VCr4Mo2 [R-3m] by DFT (r2SCAN) -> density of states within about 0.2 eV of the Fermi energy 0.548 states/eV per atom
Fe5Pt3 [P4/mmm] by WC -> density of states within about 0.2 eV of the Fermi energy 1.048 states/eV per atom, spin polarization near EF -44.98 %, largest on-site spin moment 2.737 Bohr magnetons
YPt₂Al [P6₃/mmc, No. 194] by DFT (r2SCAN) -> density of states within about 0.2 eV of the Fermi energy 0.524 states/eV per atom, modulus of rigidity (Hill average) 49.95 GPa, isotropic Young's modulus in the Voigt–Reuss–Hill (VRH) scheme 133.7 GPa, elastic stiffness constant C11 213.0 GPa, elastic stiffness constant C12 130.8 GPa, elastic stiffness constant C13 95.08 GPa
AlHfTi2N4 [P2/m] by DFT (r2SCAN) -> density of states within about 0.2 eV of the Fermi energy 0.374 states/eV per atom
AgCO3 [R-3c], +3% biaxial strain in the (0001) plane, other dimensions held by OFR2 -> density of states within about 0.2 eV of the Fermi energy 0.502 states/eV per atom, strain energy Es 12.62 meV/atom, average of the two in-plane principal stresses (tension taken as positive) 5.914 GPa
Pt3In [I4/mmm] by r2SCAN+D3(BJ)-ATM+SOC -> density of states within about 0.2 eV of the Fermi energy 0.774 states/eV per atom, Fermi velocity averaged over the Fermi surface 3.279 10⁵ m/s
fluorite-type SnO₂ by rev-vdW-DF2 -> density of states within about 0.2 eV of the Fermi energy 0.056 states/eV per atom
ScIr₂Cd [Fm3̄m, No. 225] by SCAN -> density of states within about 0.2 eV of the Fermi energy 0.490 states/eV per atom, Fermi velocity averaged over the Fermi surface 6.514 10⁵ m/s